We ran r2SCAN+rVV10 on SiMe3(NMe2) adsorbed on fluorinated bixbyite Y2O3(111), with 9.3 F per nm² (intact molecule, surface coverage 0.52 nm^-2) (remark: not checked against measurements; one of several forms of this termination) and found that its adsorption energy (negative if bound) is -1.01 eV.

When Ru(Me-amd)2(CO)2 adsorbed on Al-terminated RuAl(100) precovered with 4.3 C2H5 per nm² (1.61 nm² cell, Me-amd: N,N'-dimethylacetamidinate) is calculated with rev-vdW-DF2 (remark: this method missed its lab check on clean surfaces; it binds differently on the clean surface), the change in E_ads with respect to the pristine surface (positive = less strongly bound) is 1.26 eV.

We ran r²SCAN on titanium disilicide (TiSi2) (No. 180) (C40 crystal, shear plane (0001), shear direction [01-10], cell otherwise free to relax) and found that its Si–Si distance for the most elongated Si–Si neighbor pair under 0% shear strain is 2.552 Å, its Si–Si distance for the most elongated Si–Si neighbor pair under 1.4% shear strain is 2.557 Å, its Si–Si distance for the most elongated Si–Si neighbor pair under 3.5% shear strain is 2.565 Å, its Si–Si distance for the most elongated Si–Si neighbor pair under 7% shear strain is 2.582 Å, its Si–Si distance for the most elongated Si–Si neighbor pair under 10.5% shear strain is 2.605 Å and its Si–Si distance for the most elongated Si–Si neighbor pair under 14% shear strain is 2.638 Å.

When an Al–Nb defect pair (Al_Hf–Nb_Hf) in monoclinic hafnia (No. 14) (lowest-energy structure taken separately for each charge) is calculated with r²SCAN (remark: the pair may not be bound; its two charges lie on unlike sites or axes; not checked against measurements), the ε(−2/−1) − Ev is 3.95 eV, the d(ET − EV)/dp, -1/-2 level is 27 meV/GPa and the d(EC − ET)/dp, -1/-2 level is -22 meV/GPa.

We ran LAK on r2SCAN geometries on an In atom (bonded to 4 O; 3.86 Å from the defect) at an O vacancy (charge 0; the missing O was bonded to 1 In and 2 Ga; nearest metals Ga at 1.5 Å, Ga at 1.8 Å, In at 2.9 Å, In at 2.9 Å and Zn at 3.2 Å) in amorphous InGaZnO_x (In/Ga/Zn molar ratio 1/2/1) (remark: such values missed their lab check, which had only other elements; a learned potential made the glass) and found that its C_Q (e²qQ/h) of ¹¹⁵In is 190 MHz.

When one hydrogen atom on free-standing monolayer hexagonal BN with a four-atom pore made by removing one B and its three neighbours (where it comes down on the surface) is calculated with RPBE-D3(0) on r2SCAN+rVV10 geometries (remark: bonds of the sheet break open), the total spin magnetic moment is 1 Bohr magnetons.

We ran r2SCAN on r2SCAN+rVV10 geometries on an F atom (bonded to C; one of 2 alike) of intact adsorbed CF3 on TiN(100) (clean surface) (adsorbate coverage of 0.86 per nm²) and found that its ground-state Bader charge of F is -0.70 e.

We ran DD-RSH-CAM on Ag on Al's site in YAl3N4 (Cm) (an ordered alloy, on the 2a site with 4 N neighbours at a mean 1.96 Å) and found that its ZPL position for electron capture by a center of charge -1 is 2.49 eV, its Franck–Condon shift for electron capture at charge -1 is 0.57 eV, its average phonon energy for electron capture in charge state -1 is 69 meV, its lower limit of the Huang-Rhys parameter for electron capture at q = -1 is 8.3, its classical barrier for nonradiative electron capture in the -1 charge state is 1.62 eV and its peak emission energy Eem for electron capture at charge -1 (if radiative) is 1.92 eV.

When W-site Au impurity at the mixed dislocation (b = 1/2⟨111⟩, character angle 71°) in tungsten (W) (No. 229) (slip vector 1/2⟨111⟩ on (110), line sense along ⟨111⟩, one defect per 8.2 Å of dislocation length) is calculated with PBEsol, the bulk value of the shortest Au bond length is 2.77 Å and the Lowdin charge of Au, bulk is 0.66 e.

When an As atom (bonded to 1 Si at 2.42 Å and 3 In at 2.67 to 2.74 Å; bonded to the added Si; 1.9 Å into the InAs from the interface) at an In dangling bond (backed by two As and one O) with Si in place of the In (charge +1; spin moment 1 μB; 0.1 Å into the InAs from the interface) in a stack of HfO2-covered, indium-terminated InAs(001) is calculated with PBEsol ΔSCF on HSE06 geometries (remark: atoms' shifts narrowly missed their lab check; one small model of the interface; the mean of any spin-split line), the As 3d core-level shift relative to the mean binding energy inside defect-free InAs is 0.29 eV.

When EtSH adsorbed on Ge(110), with one H on each top Ge atom (intact molecule, surface coverage 0.74 nm^-2) is calculated with rev-vdW-DF2//r2SCAN+rVV10 (remark: not checked against measurements), the adsorption energy (negative if bound) is -0.27 eV.

When the dissociation of adsorbed N₂H₄ into adsorbed NH₂NH and H on C₆H₆-precovered Mo(110) (1.1 C₆H₆ per nm²) (A = 1.75 nm²) is calculated with r2SCAN+rVV10//rev-vdW-DF2 (remark: the same calculation in rev-vdW-DF2 missed its lab check on clean surfaces' barriers; the clean surface's cell may differ in width), the transition-state destabilisation relative to the clean surface, both energies referenced to the gas (positive = less stable) is 0.12 eV.

When a C–Mg defect pair (C_O–Mg_Al) in alpha-aluminum oxide (lowest-energy structure taken separately for each charge) is calculated with HSE06 (remark: the supercell may bias an open shell's anisotropy; a charge isn't stable at this strain; not checked against measurements), the ΔE_form (-2% biaxial strain, (001) plane, q = 0) is 569 meV.

When (111) cleavage through a layer of substitutional Fe on Rh sites in rhodium metal (Rh) (No. 225) (Fe areal density 4.0 nm⁻², i.e. 1 per 4 in-plane primitive cells, uncharged cell, interlayer spacing 2.19 Å at the cut) is calculated with RPBE on rescaled r2SCAN geometries (remark: not checked against measurements), the energy per unit cross-sectional area to cleave into two relaxed surfaces is 3.68 J/m².

We ran PBEsol on perovskite SrZrO3 with 1 Al for Zr and 1 F for O in 8 formula units (lowest arrangement found, stress-free, space group P1, pseudocubic axes a ≤ b ≤ c) (remark: not checked against measurements) and found that its unit-cell dimension a is 4.051 Å, its b lattice parameter is 4.055 Å, its lattice constant c is 4.072 Å, its formula-unit volume is 66.90 Å^3, its average bond angle at the anions bridging octahedra is 157.1 degrees and its maximum deviation of the cell angles from 90° is 0.2 degrees.

When HfSi-on-HfSi(210) thermal ALD (Si-terminated surface, b < c < a) with HfF4 in the first half-cycle and SiH3N(CH3)2 in the second (doses: 10 Pa for 2 s then 100 Pa for 10 s, with 5 s purges) is calculated with a mean-field microkinetic model on rev-vdW-DF2 (worse than guessing on published processes) (remark: this model missed its lab check; saturation is unsure, as dense layers rebuild the surface; no growth of HfSi, with solid C favoured; that may be false, as this functional puts deposition too far uphill; not yet steady), the net growth per cycle (GPC) of Hf at 400 °C is 0.00 atoms/nm² and the net growth per cycle (GPC) of Si at 400 °C is 0.00 atoms/nm².